Computed values

Calculations on BiSbO4 [P-4m2] with PBE yield a unit-cell edge length a of 3.681 Å, a lattice constant c of 5.888 Å, a density ρ of 8.216 g/cc, a mean distance to the closest neighbouring atom of 2.172 Å, a shortest Sb–neighbor distance in the first coordination shell of 2.068 Å and a maximum distance from Sb to its first-shell neighbors of 2.068 Å. Calculations on VRuNb2O8 [Immm] (+1% biaxial strain in the (001) plane) with PBEsol (remark: doubtful) yield a unit-cell edge length a of 5.962 Å, a unit-cell parameter b of 6.703 Å, a lattice constant c of 6.652 Å, a density ρ of 5.820 g/cc, a mean distance to the closest neighbouring atom of 1.977 Å and a shortest Ru–neighbor distance in the first coordination shell of 1.997 Å.